PBEsol on rescaled r2SCAN geometries run on RhAl (#221), free-standing [100] nanowire (d = 0.82 nm), 12 atoms per unit cell, composition Al6Rh6 finished: g(EF), electronic density of states per atom at the Fermi level = 0.466 states/(eV atom)
HSE06 on r2SCAN geometries run on a-InGaZnO4 obtained at a quenching rate of 270 K ps⁻¹, O atom (bonded to 2 In and 2 Zn; 2.69 Å from the defect) at an O vacancy holding two H (charge 0; as two H on metals; the missing O was bonded to 2 Ga and 1 Zn; nearest metals Zn at 1.8 Å, Ga at 2.0 Å, Ga at 2.2 Å, In at 3.6 Å and Zn at 3.7 Å) (remark: such values missed their lab check; a learned potential made the glass; includes a lasting rearrangement of the glass) finished: ¹⁷O quadrupole coupling constant (C_Q) = 1.24 MHz
DFT-LDA run on wurtzite Al0.75Sc0.25N with Zr on 6.25% of the cation sites and compensating vacancies on 2.08% of the cation sites, (0001) film at -1% biaxial strain, one quasi-random Al32Sc12Zr3N48 cell (remark: not checked against measurements) finished: lattice constant a = 3.228 Å, cell parameter c = 4.920 Å
B2GP-PLYP-D3(BJ)//ωB97X-D3(BJ) run on electron ionization of gaseous Y(NH2)3 with neutral loss of Y(NH2)2 to leave NH2⁺ and 2 free electrons (remark: not checked against measurements) finished: 0 K thermochemical threshold energy = 15.21 eV